Simulation summary

When an O atom (bonded to 1 In and 2 Ga; 3.44 Å from the defect) at an O vacancy holding one H (charge +1; as H on metal; the missing O was bonded to 2 In and 1 Ga; nearest metals Ga at 1.9 Å, In at 2.1 Å, In at 2.7 Å, In at 3.5 Å and In at 3.6 Å) in amorphous InGaZnO4 is calculated with r2SCAN (remark: not checked against measurements; a learned potential made the glass; without the cell's charged background, about 0.2 eV higher per unit of positive charge; with the core hole its sign may differ), the initial-state O 1s core-level shift (CLS) from the mean O binding energy in the defect-free film is -0.12 eV and the initial-state oxygen 1s core-electron binding energy minus that of the same atom without the defect is 0.08 eV.
We ran r2SCAN on an O atom (bonded to 3 In and 1 Ga; 3.36 Å from the defect) at an O vacancy (charge 0; the missing O was bonded to 3 In and 1 Zn; nearest metals Zn at 1.8 Å, In at 1.9 Å, In at 2.1 Å, In at 2.2 Å and In at 3.6 Å) in amorphous In-Ga-Zn oxide (In:Ga:Zn = 2:1:1) (remark: not checked against measurements; a learned potential made the glass; includes a lasting rearrangement of the glass; with the core hole its sign may differ) and found that its initial-state O 1s core-level shift (CLS) from the mean O binding energy in the defect-free film is 0.29 eV and its initial-state oxygen 1s core-electron binding energy minus that of the same atom without the defect is 0.08 eV.